{"compound": "Li5ZrNAs2", "space_group": "P4/mmm", "method": "DFT (r2SCAN)", "remark": "doubtful: it includes the strain energy of another functional's geometry", "formation energy [eV per atom]": -0.89}